{"compound": "Sc4Bi2O", "space_group": "I4/mmm", "system": "(0 0 1)-oriented surface", "method": "r²SCAN", "remark": "on (001), next to Sc", "barrier to splitting adsorbed NH3 in r2SCAN [eV]": 1.52, "barrier to splitting gaseous NH3 in r2SCAN [eV]": 0.50, "transition-state energy for splitting NH3 in r2SCAN [eV]": 0.502}
{"compound": "La2Rh3Ga9", "space_group": "C2/c", "method": "r²SCAN", "formation energy [eV/atom]": -0.75}
{"compound": "In8Tc(PF6)7F6", "space_group": "P-1", "method": "HSEsol", "formation energy [eV/atom]": -2.54}
{"compound": "BiSb7Te12", "space_group": "C2/m", "system": "(0 0 1)-oriented surface", "method": "r²SCAN+D4", "ionization energy [eV]": 5.17}
{"compound": "orthorhombic perovskite SrHfO3", "space_group": "Pnma", "method": "r²SCAN+rVV10", "volume [Å³/atom]": 13.5}
{"compound": "Ag16Cd7ZrSi8O32", "space_group": "P1", "method": "r²SCAN", "volume [Å³/atom]": 13.7}
{"compound": "FeSbS", "space_group": "P21/c", "method": "r²SCAN+rVV10", "formation energy [eV/atom]": -0.29}
{"compound": "GeNbSe", "space_group": "P4/nmm", "method": "r²SCAN", "volume [Å³/atom]": 19.9}
{"compound": "MgB7", "space_group": "Imma", "system": "Al interstitial defect", "method": "a hydrogen-like model (on r²SCAN's band mass)", "remark": "a hydrogen-like estimate", "defect's donor level, below the conduction-band bottom [eV]": 0.01}
{"compound": "ScHfN2", "space_group": "R-3m", "method": "GGA-PBEsol", "density [g/cm³]": 9.28, "energy above competing phases [meV/atom]": -3, "states at Fermi level [per eV per atom]": 0.22}
{"compound": "ordered Mg0.25Zn0.75O", "space_group": "Pmn2_1", "system": "ion: Cu, by: interstitial, directions: 1", "method": "HSE06 (on a learned potential's structures, which DFT didn't relax again where its forces were small, with any size correction from that potential's own relaxations, and in HSE06's lattice)", "remark": "here with no correction for the supercell's size", "migration barrier for interstitial Cu along the easiest path, by HSE06 [eV]": 0.363}
{"compound": "K2BrCl", "space_group": "R-3m", "method": "TDDFT on the F centre (PBE0, in an embedded cluster)", "mean energy of the F centre's absorption band by TDDFT [eV]": 2.37, "photon energy of the lowest part of the F centre's band by TDDFT [eV]": 2.24, "splitting of the F centre's band by TDDFT [eV]": 0.19}
{"compound": "Ne63Tl", "space_group": "Fm-3m", "method": "r²SCAN", "remark": "the magnetic order is undecided", "largest atomic moment [μB]": 0.35, "magnetisation [T]": 0.01, "size of the spin polarisation at Fermi level [%]": 100}
{"compound": "V6NiSi", "space_group": "Pm-3", "method": "r²SCAN", "net magnetic moment [μB/atom]": 0.35}
{"compound": "ThAl4C4", "space_group": "I4/m", "method": "r²SCAN", "volume [Å³/atom]": 12.5}
{"compound": "MnAsS3", "space_group": "C2/m", "system": "(010) surface", "method": "r²SCAN+rVV10", "remark": "may be polar", "surface energy [J/m2]": 0.47}